Relaxed structures from a DFT study of these cases:
- a 2-atom Zn cluster on monolayer MoTe2
- a single Zn adatom on monolayer MoTe2
- a 3-atom Zn cluster on monolayer MoTe2
- a 4-atom Zn cluster on monolayer MoTe2
- a 5-atom Zn cluster on monolayer MoTe2
- a 6-atom Zn cluster on monolayer MoTe2

They can include metastable forms and reference structures, such as a clean host or a free molecule. Learned potentials proposed many of the starting structures, and made any amorphous part.

A slab (Mo16Te32Zn5), relaxed in r2SCAN+rVV10:
53
Lattice="14.1584 0 0 7.0792 12.2615 0 0 0 22.1" pbc="T T F"
Te 1.766 1.008 1.998
Te 5.309 1.018 1.996
Te 8.849 1.018 1.995
Te 12.391 1.019 2.008
Te 3.549 4.094 1.984
Te 7.08 4.092 1.999
Te 10.615 4.093 1.997
Te 14.157 4.096 1.986
Te 5.31 7.158 2.011
Te 8.853 7.156 2.012
Te 12.386 7.152 2.001
Te 15.928 7.154 2
Te 7.078 10.223 2.017
Te 10.616 10.212 1.998
Te 14.16 10.216 2
Te 17.699 10.215 2.005
Mo 0.001 0 3.812
Mo 7.08 -0.001 3.79
Mo 1.782 3.067 3.763
Mo 5.307 3.065 3.787
Mo 8.846 3.059 3.787
Mo 12.385 3.075 3.782
Mo 7.08 6.131 3.8
Mo 10.623 6.129 3.803
Mo 14.158 6.14 3.793
Mo 17.694 6.127 3.795
Mo 8.854 9.201 3.803
Mo 12.387 9.198 3.79
Mo 15.927 9.194 3.796
Mo 19.464 9.201 3.806
Mo 10.623 12.25 3.789
Mo 17.688 12.257 3.794
Te 14.176 4.079 5.544
Te 1.786 1.034 5.585
Te 5.311 1.021 5.581
Te 8.842 1.021 5.588
Te 12.372 1.033 5.59
Te 3.537 4.081 5.583
Te 7.077 4.081 5.585
Te 10.616 4.082 5.591
Te 5.306 7.148 5.592
Te 15.928 7.15 5.597
Te 8.85 7.152 5.596
Te 12.391 7.158 5.598
Te 7.081 10.219 5.607
Te 10.628 10.218 5.597
Te 14.156 10.218 5.587
Te 17.688 10.219 5.597
Zn 14.132 0.15 8.085
Zn 12.419 4.681 8.346
Zn 13.916 2.598 8.801
Zn 14.903 5 8.794
Zn 13.321 4.227 10.774

A slab (Mo16Te32Zn5), relaxed in r2SCAN+rVV10:
53
Lattice="14.1584 0 0 7.0792 12.2615 0 0 0 22.1" pbc="T T F"
Te 1.761 1.026 1.994
Te 5.309 1.03 1.989
Te 8.859 1.026 1.993
Te 12.39 1.019 2.023
Te 3.537 4.09 2.006
Te 7.081 4.09 2.004
Te 10.617 4.082 2.009
Te 14.164 4.083 2.01
Te 12.389 7.126 1.98
Te 5.309 7.158 2.014
Te 8.842 7.15 1.993
Te 15.933 7.15 1.992
Te 7.074 10.223 2.006
Te 10.605 10.219 1.987
Te 14.172 10.22 1.985
Te 17.704 10.223 2.006
Mo 12.39 9.173 3.746
Mo 3.53 0.013 3.78
Mo 7.087 0.013 3.777
Mo 1.773 3.058 3.803
Mo 5.309 3.073 3.792
Mo 8.844 3.059 3.8
Mo 12.39 3.069 3.806
Mo 7.084 6.132 3.8
Mo 10.607 6.136 3.79
Mo 14.168 6.136 3.793
Mo 17.69 6.133 3.8
Mo 8.837 9.183 3.791
Mo 15.94 9.184 3.789
Mo 19.468 9.203 3.806
Mo 7.092 12.26 3.808
Mo 17.686 12.259 3.807
Te 10.636 10.215 5.548
Te 14.142 10.218 5.549
Te 1.786 1.016 5.606
Te 5.313 1.022 5.58
Te 8.832 1.017 5.603
Te 12.389 1.019 5.596
Te 3.542 4.09 5.594
Te 7.078 4.089 5.595
Te 10.612 4.09 5.591
Te 14.164 4.091 5.595
Te 5.309 7.152 5.595
Te 8.85 7.159 5.601
Te 12.389 7.163 5.572
Te 15.927 7.162 5.604
Te 7.085 10.213 5.605
Te 17.69 10.214 5.604
Zn 12.513 8.881 8.108
Zn 13.583 11.556 8.258
Zn 9.948 9.122 8.414
Zn 10.941 11.454 8.389
Zn 14.994 9.459 8.457

A slab (Mo16Te32Zn5), relaxed in r2SCAN+rVV10:
53
Lattice="14.1584 0 0 7.0792 12.2615 0 0 0 22.1" pbc="T T F"
Te 1.771 1.024 2.011
Te 5.313 1.016 1.988
Te 8.849 1.02 1.998
Te 12.388 1.025 2.003
Te 3.527 4.09 1.999
Te 7.087 4.09 1.984
Te 10.625 4.085 2.008
Te 14.161 4.085 2.014
Te 5.305 7.153 1.994
Te 8.853 7.15 1.998
Te 12.394 7.154 2.01
Te 15.921 7.152 1.997
Te 7.075 10.22 1.991
Te 10.623 10.215 1.999
Te 14.156 10.215 2
Te 17.696 10.221 1.997
Mo 10.617 0.001 3.795
Mo 5.317 3.072 3.766
Mo 8.843 3.064 3.793
Mo 12.391 3.059 3.804
Mo 15.927 3.067 3.812
Mo 7.077 6.128 3.786
Mo 10.621 6.131 3.799
Mo 14.164 6.133 3.802
Mo 17.691 6.14 3.789
Mo 5.309 9.197 3.789
Mo 8.84 9.197 3.785
Mo 12.389 9.2 3.804
Mo 15.929 9.195 3.789
Mo 10.629 12.256 3.79
Mo 14.164 12.257 3.792
Mo 21.229 12.254 3.793
Te 1.77 1.002 5.593
Te 5.316 1.042 5.556
Te 8.847 1.023 5.595
Te 12.384 1.013 5.597
Te 3.557 4.096 5.587
Te 7.074 4.088 5.585
Te 10.613 4.086 5.591
Te 14.16 4.088 5.607
Te 5.31 7.155 5.581
Te 8.842 7.153 5.584
Te 12.388 7.153 5.597
Te 15.933 7.162 5.597
Te 7.074 10.211 5.588
Te 10.612 10.216 5.592
Te 14.166 10.218 5.598
Te 17.697 10.216 5.587
Zn 1.819 3.021 8.052
Zn 11.902 11.466 8.33
Zn 3.776 1.549 8.791
Zn 6.339 1.168 8.918
Zn 4.764 0.159 10.754

A slab (Mo16Te32Zn5), relaxed in r2SCAN+rVV10:
53
Lattice="14.1584 0 0 7.0792 12.2615 0 0 0 22.1" pbc="T T F"
Te 1.763 1.013 1.999
Te 5.31 1.019 2.001
Te 8.854 1.014 2.003
Te 12.385 1.025 2.02
Te 3.543 4.086 1.995
Te 7.082 4.088 1.996
Te 10.617 4.086 2
Te 14.161 4.084 1.996
Te 15.927 7.147 1.985
Te 5.312 7.164 2.009
Te 8.851 7.152 1.995
Te 12.387 7.151 1.993
Te 7.077 10.224 2.014
Te 10.618 10.219 1.989
Te 14.154 10.22 1.984
Te 17.703 10.226 2.014
Mo 0.006 0.004 3.811
Mo 10.609 0.006 3.817
Mo 1.778 3.054 3.783
Mo 5.314 3.067 3.791
Mo 8.842 3.057 3.787
Mo 12.391 3.086 3.797
Mo 7.085 6.13 3.795
Mo 10.62 6.134 3.791
Mo 14.159 6.134 3.785
Mo 17.693 6.133 3.79
Mo 5.314 9.202 3.813
Mo 8.861 9.193 3.786
Mo 12.388 9.2 3.782
Mo 15.911 9.186 3.775
Mo 10.614 12.255 3.792
Mo 14.16 12.252 3.792
Te 1.781 1.022 5.603
Te 5.309 1.018 5.582
Te 8.832 1.019 5.607
Te 12.389 1.044 5.596
Te 3.542 4.086 5.582
Te 7.08 4.086 5.588
Te 10.609 4.096 5.593
Te 14.175 4.097 5.586
Te 5.309 7.145 5.593
Te 8.853 7.154 5.588
Te 12.391 7.161 5.583
Te 15.924 7.152 5.584
Te 7.097 10.216 5.598
Te 10.627 10.214 5.587
Te 14.151 10.209 5.585
Te 17.667 10.201 5.582
Zn 12.417 3.329 8.004
Zn 17.617 11.747 8.331
Zn 20.092 11.103 8.375
Zn 12.273 1.14 9.298
Zn 18.768 11.252 10.576

A slab (Mo16Te32Zn5), relaxed in PBEsol:
53
Lattice="13.9651 0 0 6.9826 12.0942 0 0 0 21.7983" pbc="T T F"
Te 1.734 1.013 1.931
Te 5.235 1.021 1.925
Te 8.739 1.012 1.931
Te 3.488 4.036 1.944
Te 6.986 4.036 1.943
Te 10.47 4.023 1.95
Te 12.219 7.022 1.914
Te 8.723 7.052 1.931
Te 15.717 7.053 1.929
Te 6.977 10.083 1.948
Te 10.458 10.08 1.926
Te 13.982 10.081 1.924
Te 17.465 10.084 1.947
Te 12.219 1.001 1.964
Te 13.968 4.026 1.951
Te 5.237 7.062 1.956
Mo 3.48 0.017 3.725
Mo 6.99 0.019 3.723
Mo 1.752 3.014 3.75
Mo 5.238 3.035 3.739
Mo 6.992 6.05 3.749
Mo 10.463 6.053 3.738
Mo 13.976 6.057 3.739
Mo 17.446 6.051 3.749
Mo 12.221 9.042 3.686
Mo 8.716 9.055 3.74
Mo 15.726 9.055 3.737
Mo 8.721 3.013 3.75
Mo 12.219 3.025 3.754
Mo 19.203 9.079 3.759
Mo 6.998 12.092 3.759
Mo 17.439 12.091 3.758
Te 5.237 1.012 5.535
Te 10.467 4.033 5.547
Te 13.971 4.036 5.547
Te 12.22 7.07 5.532
Te 10.5 10.077 5.499
Te 13.944 10.076 5.498
Te 1.766 1.001 5.567
Te 8.704 0.999 5.568
Te 12.219 1.004 5.554
Te 3.493 4.036 5.551
Te 6.982 4.035 5.552
Te 5.237 7.054 5.552
Te 8.733 7.062 5.564
Te 15.708 7.065 5.564
Te 6.994 10.073 5.567
Te 17.445 10.073 5.566
Zn 12.318 8.904 8.017
Zn 10.769 11.438 8.171
Zn 13.452 11.497 8.155
Zn 9.714 9.083 8.312
Zn 14.877 9.353 8.327

A slab (Mo16Te32Zn5), relaxed in rev-vdW-DF2:
53
Lattice="14.1524 0 0 7.0762 12.2564 0 0 0 22.0907" pbc="T T F"
Te 1.764 1.025 1.979
Te 5.307 1.027 1.976
Te 8.851 1.024 1.978
Te 12.384 1.018 1.997
Te 3.536 4.087 1.985
Te 7.078 4.087 1.984
Te 10.614 4.082 1.988
Te 14.154 4.083 1.99
Te 8.842 7.146 1.977
Te 12.383 7.135 1.969
Te 15.924 7.147 1.978
Te 5.307 7.153 1.992
Te 7.071 10.217 1.985
Te 10.606 10.216 1.978
Te 14.161 10.214 1.977
Te 17.694 10.216 1.986
Mo 3.533 0.012 3.783
Mo 7.081 0.011 3.783
Mo 1.773 3.061 3.797
Mo 5.308 3.071 3.791
Mo 8.842 3.061 3.795
Mo 12.383 3.066 3.8
Mo 7.08 6.128 3.795
Mo 10.611 6.132 3.789
Mo 14.156 6.133 3.79
Mo 17.687 6.129 3.796
Mo 8.833 9.183 3.789
Mo 12.384 9.176 3.765
Mo 15.932 9.183 3.791
Mo 19.46 9.197 3.8
Mo 7.086 12.254 3.799
Mo 17.682 12.253 3.8
Te 1.78 1.019 5.614
Te 5.308 1.024 5.597
Te 8.836 1.019 5.611
Te 12.384 1.018 5.606
Te 3.54 4.088 5.607
Te 7.076 4.087 5.607
Te 10.611 4.088 5.604
Te 14.155 4.089 5.604
Te 5.307 7.149 5.607
Te 8.845 7.152 5.609
Te 12.382 7.157 5.598
Te 15.921 7.152 5.611
Te 7.082 10.21 5.615
Te 10.623 10.211 5.575
Te 14.142 10.212 5.578
Te 17.686 10.21 5.615
Zn 12.324 9.241 8.277
Zn 10.913 11.766 8.421
Zn 13.933 11.732 8.463
Zn 15.067 9.21 8.638
Zn 9.581 9.345 8.625

A slab (Mo16Te32Zn5), relaxed in PBEsol:
53
Lattice="13.9651 0 0 6.9826 12.0942 0 0 0 21.7983" pbc="T T F"
Te 5.242 1 1.934
Te 8.726 1.004 1.936
Te 12.22 1.009 1.941
Te 3.475 4.03 1.94
Te 6.993 4.034 1.914
Te 10.483 4.028 1.943
Te 5.231 7.056 1.927
Te 8.733 7.054 1.928
Te 15.703 7.055 1.937
Te 6.977 10.083 1.927
Te 10.478 10.078 1.946
Te 13.957 10.078 1.942
Te 17.449 10.08 1.934
Te 1.751 1.012 1.959
Te 13.973 4.026 1.955
Te 12.227 7.059 1.951
Mo 10.471 -0.001 3.74
Mo 5.25 3.033 3.71
Mo 8.723 3.023 3.735
Mo 12.223 3.015 3.75
Mo 6.981 6.045 3.725
Mo 10.475 6.048 3.741
Mo 17.45 6.057 3.735
Mo 8.712 9.069 3.728
Mo 15.705 9.071 3.739
Mo 19.2 9.072 3.732
Mo 10.487 12.092 3.749
Mo 13.971 12.09 3.747
Mo 20.94 12.086 3.744
Mo 1.746 3.025 3.77
Mo 13.974 6.047 3.753
Mo 12.222 9.075 3.758
Te 5.249 1.039 5.525
Te 3.519 4.045 5.545
Te 6.982 4.037 5.536
Te 10.468 4.03 5.542
Te 5.24 7.057 5.532
Te 8.72 7.053 5.535
Te 6.972 10.07 5.544
Te 10.459 10.07 5.549
Te 17.454 10.075 5.54
Te 1.745 0.987 5.565
Te 8.729 1.012 5.552
Te 12.212 0.996 5.552
Te 13.964 4.029 5.571
Te 12.219 7.049 5.551
Te 15.716 7.065 5.553
Te 13.967 10.082 5.568
Zn 1.924 3.027 7.927
Zn 11.843 11.163 8.073
Zn 3.791 1.401 8.634
Zn 6.384 1.019 8.742
Zn 11.782 12.02 10.556

A slab (Mo16Te32Zn5), relaxed in rev-vdW-DF2:
53
Lattice="14.1524 0 0 7.0762 12.2564 0 0 0 22.0907" pbc="T T F"
Te 1.768 1.025 1.989
Te 5.31 1.017 1.98
Te 8.845 1.021 1.984
Te 12.384 1.022 1.984
Te 3.53 4.085 1.982
Te 7.082 4.087 1.973
Te 10.615 4.085 1.989
Te 14.154 4.084 1.993
Te 5.306 7.149 1.979
Te 8.848 7.147 1.982
Te 15.919 7.148 1.978
Te 12.384 7.153 1.99
Te 7.076 10.216 1.979
Te 10.616 10.211 1.981
Te 14.151 10.213 1.984
Te 17.691 10.214 1.978
Mo 1.77 3.064 3.806
Mo 5.312 3.073 3.776
Mo 8.84 3.064 3.795
Mo 12.382 3.06 3.797
Mo 7.076 6.126 3.788
Mo 10.614 6.129 3.797
Mo 14.155 6.132 3.795
Mo 17.687 6.132 3.788
Mo 5.308 9.193 3.788
Mo 8.841 9.191 3.786
Mo 12.383 9.197 3.8
Mo 15.925 9.189 3.785
Mo 7.074 12.254 3.794
Mo 10.614 12.251 3.789
Mo 14.159 12.253 3.796
Mo 17.692 12.255 3.791
Te 1.77 1.011 5.61
Te 5.304 1.034 5.577
Te 8.849 1.021 5.607
Te 12.382 1.016 5.607
Te 3.549 4.092 5.602
Te 7.071 4.087 5.605
Te 10.611 4.085 5.606
Te 14.148 4.089 5.607
Te 5.307 7.151 5.597
Te 8.841 7.15 5.601
Te 12.383 7.151 5.609
Te 15.925 7.153 5.605
Te 7.074 10.21 5.602
Te 10.606 10.213 5.605
Te 14.162 10.21 5.606
Te 17.692 10.211 5.6
Zn 12.366 11.318 8.53
Zn 1.807 3.034 8.57
Zn 6.777 1.257 8.845
Zn 4.071 1.455 8.869
Zn 5.347 0.246 11.03

A slab (Mo16Te32Zn6), relaxed in r2SCAN+rVV10:
54
Lattice="14.1584 0 0 7.0792 12.2615 0 0 0 22.1" pbc="T T F"
Te 1.768 1.033 2.007
Te 5.332 1.034 1.977
Te 8.847 1.015 2.006
Te 12.379 1.022 2.004
Te 3.542 4.103 1.981
Te 7.085 4.094 2.009
Te 10.626 4.083 2.023
Te 14.145 4.088 1.972
Te 8.85 7.149 1.997
Te 15.925 7.15 2.009
Te 5.313 7.157 1.988
Te 12.385 7.155 1.995
Te 7.074 10.21 1.994
Te 10.632 10.208 2.007
Te 14.152 10.215 2.008
Te 17.692 10.216 2.01
Mo 3.584 0.014 3.765
Mo 7.07 0.005 3.801
Mo 10.611 0 3.804
Mo 5.298 3.065 3.782
Mo 8.845 3.051 3.804
Mo 12.42 3.059 3.805
Mo 15.912 3.113 3.775
Mo 3.561 6.133 3.789
Mo 7.073 6.148 3.797
Mo 10.616 6.143 3.798
Mo 14.141 6.111 3.779
Mo 5.308 9.182 3.795
Mo 8.841 9.185 3.791
Mo 12.397 9.177 3.809
Mo 15.918 9.196 3.801
Mo 21.217 12.249 3.79
Te 1.778 1.037 5.531
Te 5.31 1.038 5.588
Te 8.845 1.018 5.605
Te 12.4 1.018 5.608
Te 3.529 4.095 5.587
Te 7.072 4.093 5.58
Te 10.623 4.082 5.587
Te 14.171 4.08 5.622
Te 12.4 7.132 5.596
Te 15.926 7.136 5.577
Te 5.31 7.151 5.603
Te 8.845 7.157 5.606
Te 7.08 10.211 5.585
Te 10.606 10.231 5.571
Te 14.157 10.215 5.609
Te 17.695 10.209 5.591
Zn 12.409 8.977 7.922
Zn 14.359 1.284 8.003
Zn 3.814 0.524 8.239
Zn 2.334 2.575 8.159
Zn 8.263 11.231 8.341
Zn 10.532 10.369 8.632

A slab (Mo16Te32Zn6), relaxed in r2SCAN+rVV10:
54
Lattice="14.1584 0 0 7.0792 12.2615 0 0 0 22.1" pbc="T T F"
Te 1.766 1.031 2.008
Te 5.326 1.037 1.979
Te 8.85 1.018 1.997
Te 12.383 1.025 2.007
Te 3.538 4.097 1.991
Te 7.083 4.092 2.006
Te 10.623 4.079 2.016
Te 14.15 4.09 1.986
Te 8.849 7.147 1.989
Te 12.385 7.147 1.999
Te 5.308 7.154 1.993
Te 15.927 7.152 2.005
Te 7.075 10.21 1.993
Te 10.631 10.211 2.004
Te 14.152 10.219 2.006
Te 17.693 10.218 2.006
Mo 3.575 0.017 3.77
Mo 7.078 0.013 3.792
Mo 10.609 0.003 3.8
Mo 8.847 3.048 3.8
Mo 5.301 3.068 3.787
Mo 12.413 3.063 3.807
Mo 15.914 3.098 3.789
Mo 3.547 6.133 3.792
Mo 7.079 6.144 3.795
Mo 10.607 6.133 3.795
Mo 14.156 6.122 3.789
Mo 5.308 9.187 3.792
Mo 8.843 9.18 3.787
Mo 12.396 9.176 3.804
Mo 15.923 9.192 3.798
Mo 21.222 12.251 3.792
Te 1.776 1.028 5.554
Te 5.313 1.035 5.584
Te 8.846 1.019 5.604
Te 12.399 1.016 5.607
Te 3.532 4.092 5.593
Te 7.076 4.093 5.581
Te 10.619 4.082 5.588
Te 14.167 4.091 5.615
Te 12.39 7.137 5.592
Te 15.93 7.147 5.59
Te 5.31 7.151 5.597
Te 8.844 7.155 5.603
Te 7.081 10.206 5.581
Te 10.61 10.228 5.565
Te 14.159 10.22 5.599
Te 17.696 10.212 5.589
Zn 12.517 9.022 8.035
Zn 14.342 1.154 8.092
Zn 2.268 2.562 8.17
Zn 3.852 0.57 8.276
Zn 8.208 11.095 8.375
Zn 10.548 10.404 8.59

A slab (Mo16Te32Zn6), relaxed in r2SCAN+rVV10:
54
Lattice="14.1584 0 0 7.0792 12.2615 0 0 0 22.1" pbc="T T F"
Te 1.759 1.016 2.002
Te 5.315 1.014 1.993
Te 8.853 1.025 2.005
Te 12.394 1.025 2.001
Te 3.543 4.096 2.009
Te 7.085 4.09 2.006
Te 10.616 4.082 2.001
Te 14.14 4.101 1.981
Te 8.845 7.144 2.017
Te 5.317 7.155 1.986
Te 12.387 7.156 2.01
Te 15.928 7.16 1.994
Te 7.082 10.21 1.994
Te 10.619 10.211 1.99
Te 14.159 10.219 1.993
Te 17.7 10.217 2.005
Mo 10.626 0.002 3.794
Mo 5.327 3.056 3.793
Mo 8.854 3.067 3.802
Mo 12.39 3.075 3.795
Mo 15.892 3.083 3.77
Mo 7.054 6.128 3.806
Mo 10.621 6.115 3.803
Mo 14.168 6.129 3.791
Mo 17.713 6.164 3.791
Mo 5.317 9.187 3.787
Mo 8.857 9.201 3.795
Mo 12.39 9.21 3.797
Mo 15.917 9.198 3.792
Mo 7.07 12.24 3.796
Mo 10.624 12.244 3.785
Mo 14.163 12.251 3.793
Te 1.775 1.028 5.56
Te 5.308 1.008 5.578
Te 8.854 1.015 5.59
Te 12.391 1.021 5.596
Te 3.533 4.092 5.555
Te 7.067 4.083 5.609
Te 10.62 4.084 5.605
Te 14.156 4.098 5.589
Te 8.847 7.149 5.588
Te 5.301 7.159 5.616
Te 12.393 7.157 5.584
Te 15.938 7.16 5.596
Te 7.079 10.209 5.59
Te 10.623 10.22 5.603
Te 14.159 10.216 5.6
Te 17.697 10.216 5.585
Zn 5.167 4.2 8.108
Zn 7.098 12.068 8.112
Zn 15.655 3.801 8.248
Zn 17.316 5.706 8.154
Zn 4.274 1.86 8.361
Zn 1.883 1.373 8.57

A slab (Mo16Te32Zn6), relaxed in r2SCAN+rVV10:
54
Lattice="14.1584 0 0 7.0792 12.2615 0 0 0 22.1" pbc="T T F"
Te 1.772 1.024 1.997
Te 5.308 1.025 2
Te 8.852 1.016 2.012
Te 12.394 1.022 1.996
Te 3.542 4.084 2.016
Te 7.07 4.092 1.992
Te 10.619 4.094 1.987
Te 14.162 4.089 1.997
Te 5.307 7.154 2.003
Te 8.846 7.152 1.998
Te 12.388 7.153 1.998
Te 15.928 7.151 2.005
Te 7.077 10.215 1.995
Te 10.617 10.221 2.003
Te 14.151 10.211 1.985
Te 17.697 10.212 2.007
Mo 3.537 0.007 3.795
Mo 5.323 3.061 3.804
Mo 8.844 3.089 3.781
Mo 12.388 3.075 3.784
Mo 15.921 3.06 3.801
Mo 3.542 6.135 3.802
Mo 7.077 6.13 3.793
Mo 10.619 6.132 3.79
Mo 14.154 6.129 3.796
Mo 5.317 9.196 3.799
Mo 8.844 9.196 3.791
Mo 12.392 9.195 3.791
Mo 15.908 9.201 3.79
Mo 14.142 12.238 3.789
Mo 7.089 12.256 3.789
Mo 17.719 12.253 3.798
Te 8.85 1.025 5.55
Te 1.768 1.019 5.598
Te 5.314 1.014 5.599
Te 12.41 1.037 5.573
Te 3.541 4.084 5.591
Te 7.088 4.087 5.597
Te 10.615 4.088 5.589
Te 14.152 4.088 5.594
Te 5.313 7.152 5.596
Te 8.85 7.156 5.586
Te 12.385 7.154 5.589
Te 15.921 7.154 5.589
Te 7.084 10.22 5.597
Te 10.616 10.217 5.584
Te 14.153 10.218 5.603
Te 17.697 10.207 5.595
Zn 7.565 1.93 8.231
Zn 18.392 11.619 8.22
Zn 10.145 2.059 8.45
Zn 15.7 11.922 8.375
Zn 12.507 1.378 9.166
Zn 10.505 0.29 10.539

A slab (Mo16Te32Zn6), relaxed in r2SCAN+rVV10:
54
Lattice="14.1584 0 0 7.0792 12.2615 0 0 0 22.1" pbc="T T F"
Te 1.768 1.025 1.998
Te 5.303 1.019 1.984
Te 8.852 1.017 1.996
Te 12.389 1.025 1.998
Te 3.53 4.093 1.992
Te 7.086 4.088 2.012
Te 10.624 4.091 2.008
Te 14.155 4.088 2.004
Te 5.307 7.152 2.003
Te 8.851 7.163 1.984
Te 12.39 7.153 2.003
Te 15.933 7.15 2.018
Te 7.074 10.218 2.002
Te 10.619 10.219 1.997
Te 14.16 10.212 1.995
Te 17.698 10.214 1.998
Mo 3.538 0.002 3.789
Mo 14.156 0.004 3.792
Mo 5.285 3.057 3.78
Mo 8.868 3.051 3.799
Mo 12.393 3.059 3.801
Mo 15.927 3.069 3.794
Mo 3.551 6.119 3.806
Mo 10.605 6.149 3.789
Mo 14.154 6.125 3.803
Mo 7.094 6.156 3.79
Mo 8.85 9.195 3.789
Mo 12.389 9.2 3.794
Mo 15.929 9.205 3.801
Mo 19.461 9.196 3.797
Mo 14.149 12.256 3.781
Mo 17.706 12.255 3.791
Te 7.077 4.081 5.55
Te 1.768 1.02 5.586
Te 5.307 1.024 5.587
Te 8.844 0.994 5.574
Te 12.389 1.017 5.598
Te 3.545 4.079 5.599
Te 10.628 4.096 5.594
Te 14.161 4.084 5.597
Te 5.319 7.151 5.6
Te 8.847 7.159 5.603
Te 12.384 7.159 5.588
Te 15.931 7.153 5.591
Te 7.08 10.222 5.585
Te 10.616 10.222 5.586
Te 14.154 10.223 5.593
Te 17.7 10.22 5.599
Zn 9.757 2.804 8.172
Zn 5.672 4.826 8.195
Zn 8.178 5.033 8.342
Zn 6.889 2.577 8.595
Zn 8.619 0.802 9.243
Zn 8.72 3.102 10.528

A slab (Mo16Te32Zn6), relaxed in PBEsol:
54
Lattice="13.9651 0 0 6.9826 12.0942 0 0 0 21.7983" pbc="T T F"
Te 5.237 0.999 1.934
Te 8.732 1.008 1.941
Te 12.231 1.008 1.945
Te 6.989 4.035 1.941
Te 10.476 4.024 1.933
Te 13.952 4.044 1.918
Te 5.246 7.059 1.923
Te 12.218 7.06 1.943
Te 15.71 7.063 1.925
Te 6.983 10.076 1.939
Te 10.472 10.078 1.929
Te 13.965 10.08 1.925
Te 17.461 10.076 1.944
Te 1.732 1 1.95
Te 3.495 4.04 1.956
Te 8.722 7.048 1.956
Mo 5.261 3.012 3.742
Mo 8.737 3.025 3.744
Mo 12.226 3.037 3.74
Mo 15.671 3.038 3.726
Mo 10.478 6.028 3.744
Mo 13.975 6.045 3.734
Mo 17.469 6.089 3.737
Mo 5.244 9.059 3.74
Mo 8.737 9.079 3.742
Mo 12.222 9.087 3.739
Mo 15.698 9.071 3.735
Mo 10.476 12.08 3.742
Mo 13.966 12.082 3.737
Mo 17.462 12.093 3.741
Mo 6.953 6.042 3.754
Mo 6.976 12.074 3.758
Te 1.754 1.021 5.542
Te 5.237 0.994 5.541
Te 8.731 1 5.541
Te 3.487 4.04 5.504
Te 8.729 7.049 5.539
Te 12.223 7.061 5.533
Te 17.449 10.074 5.542
Te 12.214 1.012 5.557
Te 6.979 4.024 5.564
Te 10.478 4.029 5.557
Te 13.962 4.047 5.552
Te 5.224 7.055 5.582
Te 15.715 7.065 5.55
Te 6.981 10.06 5.555
Te 10.481 10.078 5.561
Te 13.965 10.076 5.553
Zn 20.833 11.905 7.89
Zn 5.132 4.13 8.002
Zn 17.137 5.714 8.04
Zn 15.622 3.657 8.142
Zn 4.126 1.831 8.296
Zn 1.783 1.2 8.57

A slab (Mo16Te32Zn6), relaxed in rev-vdW-DF2:
54
Lattice="14.1524 0 0 7.0762 12.2564 0 0 0 22.0907" pbc="T T F"
Te 1.763 1.02 1.992
Te 5.308 1.019 1.983
Te 8.847 1.02 1.978
Te 12.389 1.02 1.979
Te 3.541 4.093 1.999
Te 7.078 4.087 1.986
Te 10.614 4.084 1.974
Te 14.148 4.093 1.972
Te 5.308 7.148 1.981
Te 8.841 7.144 1.991
Te 12.381 7.153 1.987
Te 15.925 7.153 1.98
Te 7.076 10.21 1.98
Te 10.614 10.213 1.977
Te 14.152 10.214 1.975
Te 17.694 10.211 1.986
Mo 10.618 0.002 3.787
Mo 5.32 3.061 3.798
Mo 8.854 3.062 3.788
Mo 12.381 3.069 3.784
Mo 15.902 3.075 3.788
Mo 7.064 6.125 3.799
Mo 10.614 6.117 3.794
Mo 14.158 6.129 3.786
Mo 17.694 6.149 3.803
Mo 5.314 9.186 3.792
Mo 8.85 9.194 3.79
Mo 12.384 9.202 3.793
Mo 15.913 9.194 3.789
Mo 10.616 12.246 3.79
Mo 21.22 12.244 3.798
Mo 14.157 12.25 3.789
Te 1.77 1.024 5.591
Te 5.311 1.011 5.594
Te 8.851 1.017 5.6
Te 12.379 1.025 5.602
Te 3.534 4.088 5.596
Te 7.083 4.08 5.607
Te 10.616 4.082 5.608
Te 14.142 4.093 5.597
Te 8.845 7.148 5.601
Te 5.306 7.156 5.625
Te 12.384 7.152 5.596
Te 15.919 7.16 5.609
Te 7.079 10.205 5.605
Te 10.615 10.211 5.612
Te 14.152 10.213 5.61
Te 17.689 10.214 5.599
Zn 5.358 4.282 8.345
Zn 17.427 5.874 8.36
Zn 15.645 3.935 8.466
Zn 7.004 12.014 8.501
Zn 1.953 1.408 8.721
Zn 4.483 1.81 8.66

A slab (Mo16Te32Zn6), relaxed in PBEsol:
54
Lattice="13.9651 0 0 6.9826 12.0942 0 0 0 21.7983" pbc="T T F"
Te 1.742 1.013 1.937
Te 5.231 1.003 1.92
Te 8.732 1.004 1.938
Te 12.216 1.013 1.938
Te 3.482 4.037 1.928
Te 10.478 4.036 1.948
Te 13.961 4.031 1.942
Te 5.235 7.053 1.941
Te 8.729 7.065 1.919
Te 12.221 7.055 1.941
Te 6.977 10.08 1.94
Te 10.472 10.08 1.932
Te 13.966 10.073 1.933
Te 17.457 10.077 1.938
Te 6.993 4.03 1.96
Te 15.718 7.051 1.957
Mo 3.49 0.001 3.734
Mo 13.961 0.006 3.739
Mo 5.207 3.011 3.726
Mo 15.711 3.029 3.741
Mo 13.961 6.041 3.749
Mo 7 6.077 3.74
Mo 10.457 6.066 3.737
Mo 8.73 9.068 3.734
Mo 12.218 9.075 3.739
Mo 15.712 9.079 3.747
Mo 19.196 9.069 3.743
Mo 13.954 12.089 3.731
Mo 17.462 12.09 3.743
Mo 8.755 3.005 3.753
Mo 12.222 3.02 3.751
Mo 3.506 6.032 3.755
Te 1.743 1.006 5.541
Te 5.234 1.009 5.546
Te 8.721 0.976 5.542
Te 6.981 4.021 5.498
Te 12.215 7.062 5.543
Te 15.714 7.055 5.545
Te 6.984 10.083 5.539
Te 10.47 10.082 5.541
Te 13.96 10.082 5.547
Te 12.218 1.006 5.558
Te 3.498 4.021 5.561
Te 10.485 4.048 5.561
Te 13.969 4.029 5.554
Te 5.248 7.052 5.561
Te 8.728 7.062 5.565
Te 17.459 10.078 5.554
Zn 9.71 2.554 8.064
Zn 5.65 4.885 8.104
Zn 8.191 4.888 8.131
Zn 6.749 2.516 8.3
Zn 8.363 0.739 9.221
Zn 8.545 3.127 10.327
